Formula, System, Method, Remark, Result
amorphous indium-zinc oxide (1:5 In:Zn), "Zn atom (bonded to 5 O; 2.34 Å from the defect) at interstitial H (charge -1; as a hydroxyl; nearest metals Zn at 2.3 Å, Zn at 2.3 Å, In at 2.5 Å, Zn at 2.6 Å and Zn at 2.6 Å)", r²SCAN, "such values missed their lab check; a learned potential made the glass; it may ionize in a larger cell; metals trap two of the electrons, and in HSE06 such forms are almost never as stable as charge +1; includes a lasting rearrangement of the glass", ⁶⁷Zn quadrupolar coupling constant C_Q 15.5 MHz; quadrupole asymmetry parameter η 0.82
amorphous phase of In-Ga-Zn-O with 1:1:4 cation stoichiometry, "Zn atom (bonded to 4 O at 1.88 to 2.04 Å), sample 4, generated by quenching, no defect introduced", HSE06 on r2SCAN geometries, such values missed their lab check; a learned potential made the glass, ⁶⁷Zn quadrupolar coupling constant C_Q 24.8 MHz
amorphous gallium-zinc oxide (1:1 Ga:Zn), "Zn atom (bonded to 5 O; 2.98 Å from the defect) at an O vacancy holding two H (charge 0; as two H on metals; the missing O was bonded to 2 Ga and 2 Zn; nearest metals Ga at 1.9 Å, Zn at 2.3 Å, Zn at 2.7 Å, Zn at 3.0 Å and Ga at 3.0 Å)", HSE06 on r2SCAN geometries, such values missed their lab check; a learned potential made the glass, ⁶⁷Zn quadrupolar coupling constant C_Q -16.2 MHz
a-InGaZnO4 cooled at a rate of 270 × 10¹² K/s, "Zn atom (bonded to 4 O; 3.42 Å from the defect) at an O vacancy holding one H (charge -1; as H on metal; the missing O was bonded to 1 In, 1 Ga and 2 Zn; nearest metals Ga at 1.9 Å, Zn at 2.1 Å, In at 2.3 Å, Ga at 2.4 Å and Zn at 2.5 Å)", LAK on r2SCAN geometries, "such values missed their lab check; a learned potential made the glass; metals trap two of the electrons, and in HSE06 such forms are almost never as stable as charge +1", ⁶⁷Zn quadrupolar coupling constant C_Q 39.5 MHz
amorphous phase of In-Ga-Zn-O with 2:1:1 cation stoichiometry, "Zn atom (bonded to 4 O and 1 H; to 5 O without the defect; 2.08 Å from the defect) at an O vacancy holding two H (charge +2; as one H on metal and a hydroxyl; the missing O was bonded to 2 Ga and 1 Zn; nearest metals Ga at 1.8 Å, Ga at 1.9 Å, Zn at 2.1 Å, Ga at 2.5 Å and Ga at 3.7 Å)", HSE06 on r2SCAN geometries, such values missed their lab check; a learned potential made the glass, ⁶⁷Zn quadrupolar coupling constant C_Q -41.6 MHz
amorphous phase of In-Ga-Zn-O with 3:1:2 cation stoichiometry, "Zn atom (bonded to 4 O at 1.94 to 2.06 Å), sample 7, generated by quenching, no defect introduced", HSE06 on r2SCAN geometries, such values missed their lab check; a learned potential made the glass, ⁶⁷Zn quadrupolar coupling constant C_Q 14.8 MHz
amorphous phase of In-Ga-Zn-O with 1:2:1 cation stoichiometry, "Zn atom (bonded to 5 O; 2.74 Å from the defect) at interstitial H (charge +1; as a hydroxyl; nearest metals Ga at 2.5 Å, In at 2.7 Å, Zn at 2.7 Å, In at 2.9 Å and Ga at 2.9 Å)", r²SCAN, such values missed their lab check; a learned potential made the glass, ⁶⁷Zn quadrupolar coupling constant C_Q 19.7 MHz; quadrupole asymmetry parameter η 0.46
amorphous phase of In-Ga-Zn-O with 1:1:2 cation stoichiometry, "Zn atom (bonded to 4 O at 1.92 to 2.09 Å), sample 3, generated by quenching, no defect introduced", r2SCAN with semicore states, such values missed their lab check; a learned potential made the glass, ⁶⁷Zn quadrupolar coupling constant C_Q 28.3 MHz
amorphous phase of In-Ga-Zn-O with 5:1:3 cation stoichiometry, "Zn atom (bonded to 3 O; 3.01 Å from the defect) at interstitial H (charge +1; as a hydroxyl; nearest metals Zn at 2.3 Å, In at 2.6 Å, In at 2.7 Å, In at 2.7 Å and Zn at 3.0 Å)", HSE06 on r2SCAN geometries, such values missed their lab check; a learned potential made the glass, ⁶⁷Zn quadrupolar coupling constant C_Q 55.2 MHz
amorphous phase of In-Ga-Zn-O with 10:1:1 cation stoichiometry, "Zn atom (bonded to 4 O; to 5 O without the defect; 2.13 Å from the defect) at an O vacancy (charge 0; the missing O was bonded to 2 In and 1 Zn; nearest metals In at 1.7 Å, In at 1.9 Å, Zn at 2.1 Å, In at 3.4 Å and In at 3.5 Å)", HSE06 on r2SCAN geometries, such values missed their lab check; a learned potential made the glass; it may ionize in a larger cell, ⁶⁷Zn quadrupolar coupling constant C_Q 19.1 MHz
amorphous In-Ga-Zn oxide (In:Ga:Zn = 1:3:2), "Zn atom (bonded to 3 O; to 4 O without the defect; 2.65 Å from the defect) at an O vacancy (charge 0; the missing O was bonded to 2 Ga and 1 Zn; nearest metals Ga at 1.5 Å, Ga at 1.8 Å, Zn at 2.7 Å, Ga at 3.4 Å and Zn at 3.5 Å)", HSE06 on r2SCAN geometries, such values missed their lab check; a learned potential made the glass, ⁶⁷Zn quadrupolar coupling constant C_Q 53.4 MHz
amorphous phase of In-Ga-Zn-O with 2:1:3 cation stoichiometry, "Zn atom (bonded to 4 O at 1.92 to 2.04 Å), sample 2, generated by quenching, no defect introduced", r2SCAN with semicore states, such values missed their lab check; a learned potential made the glass, ⁶⁷Zn quadrupolar coupling constant C_Q 15.8 MHz
amorphous indium-zinc oxide (1:3 In:Zn), "Zn atom (bonded to 4 O; 3.94 Å from the defect) at an O vacancy (charge +2; the missing O was bonded to 4 In; nearest metals In at 2.2 Å, In at 2.5 Å, In at 2.6 Å, In at 2.6 Å and Zn at 2.9 Å)", LAK on r2SCAN geometries, such values missed their lab check; a learned potential made the glass, ⁶⁷Zn quadrupolar coupling constant C_Q 21.7 MHz
amorphous In-Ga-Zn oxide (In:Ga:Zn = 1:3:6), "Zn atom (bonded to 4 O; 3.86 Å from the defect) at an O vacancy holding one H (charge -1; as H on metal; the missing O was bonded to 2 Ga and 1 Zn; nearest metals Ga at 1.8 Å, Zn at 2.0 Å, Ga at 2.4 Å, Zn at 2.5 Å and Zn at 3.1 Å)", r²SCAN, "such values missed their lab check; a learned potential made the glass; it may ionize in a larger cell; metals trap two of the electrons, and in HSE06 such forms are almost never as stable as charge +1", ⁶⁷Zn quadrupolar coupling constant C_Q 27.6 MHz; quadrupole asymmetry parameter η 0.61
amorphous In-Zn oxide (In:Zn = 1:2), "Zn atom (bonded to 4 O; 2.65 Å from the defect) at interstitial H (charge -1; as H on metal; nearest metals Zn at 1.6 Å, In at 1.9 Å, Zn at 2.7 Å, Zn at 2.8 Å and Zn at 2.8 Å)", HSE06 on r2SCAN geometries, such values missed their lab check; a learned potential made the glass; the structure isn't a minimum in HSE06; usually not the lowest form at this charge, ⁶⁷Zn quadrupolar coupling constant C_Q 17.0 MHz
amorphous indium-zinc oxide (1:1 In:Zn), "Zn atom (bonded to 5 O at 1.95 to 2.20 Å), sample 2, generated by quenching, no defect introduced", HSE06 on r2SCAN geometries, such values missed their lab check; a learned potential made the glass, ⁶⁷Zn quadrupolar coupling constant C_Q 12.1 MHz
amorphous indium-zinc oxide (2:1 In:Zn), "Zn atom (bonded to 4 O at 1.98 to 2.05 Å), sample 2, generated by quenching, no defect introduced", HSE06 on r2SCAN geometries, such values missed their lab check; a learned potential made the glass, ⁶⁷Zn quadrupolar coupling constant C_Q -15.6 MHz
amorphous Ga-Zn oxide (Ga:Zn = 1:5), "Zn atom (bonded to 4 O; to 3 O without the defect; 2.74 Å from the defect) at an O vacancy holding one H (charge +1; as H on metal; the missing O was bonded to 4 Zn; nearest metals Zn at 1.7 Å, Zn at 2.1 Å, Zn at 2.7 Å, Zn at 2.7 Å and Ga at 3.2 Å)", LAK on r2SCAN geometries, such values missed their lab check; a learned potential made the glass, ⁶⁷Zn quadrupolar coupling constant C_Q -23.9 MHz
amorphous In-Ga-Zn oxide (In:Ga:Zn = 3:2:1), "Zn atom (bonded to 4 O; 2.64 Å from the defect) at interstitial H (charge +1; as a hydroxyl; nearest metals Ga at 2.4 Å, In at 2.6 Å, Zn at 2.6 Å, Ga at 2.8 Å and In at 3.1 Å)", LAK on r2SCAN geometries, such values missed their lab check; a learned potential made the glass, ⁶⁷Zn quadrupolar coupling constant C_Q 21.0 MHz
amorphous phase of In-Ga-Zn-O with 2:1:2 cation stoichiometry, "Zn atom (bonded to 5 O; 3.01 Å from the defect) at an O vacancy (charge 0; the missing O was bonded to 2 Ga and 1 Zn; nearest metals Ga at 1.4 Å, Ga at 1.7 Å, Zn at 2.0 Å, Zn at 3.0 Å and In at 3.2 Å)", r²SCAN, such values missed their lab check; a learned potential made the glass, ⁶⁷Zn quadrupolar coupling constant C_Q -11.4 MHz; quadrupole asymmetry parameter η 0.60
amorphous gallium-zinc oxide (1:2 Ga:Zn), "Zn atom (bonded to 4 O; 3.75 Å from the defect) at an O vacancy (charge 0; the missing O was bonded to 1 Ga and 2 Zn; nearest metals Zn at 1.4 Å, Ga at 1.5 Å, Zn at 2.2 Å, Ga at 3.2 Å and Ga at 3.5 Å)", HSE06 on r2SCAN geometries, "such values missed their lab check; a learned potential made the glass; the sign means little, as η is near 1", ⁶⁷Zn quadrupolar coupling constant C_Q -19.9 MHz
amorphous In-Ga-Zn oxide (In:Ga:Zn = 2:2:1), "Zn atom (bonded to 4 O at 1.92 to 1.99 Å), defect-free, quenched sample 4", r²SCAN, such values missed their lab check; a learned potential made the glass, ⁶⁷Zn quadrupolar coupling constant C_Q 18.4 MHz; quadrupole asymmetry parameter η 0.29